Compound  Space group  Case  Theory  Remark  Result
Mo4As5P  #8  -  r2SCAN meta-GGA  -  cell volume per atom 17 A^3/atom
SnGeS2Se2  #8  2D form, 1 layer  rev-vdW-DF2  doubtful  CBM depth below vacuum 5.6 eV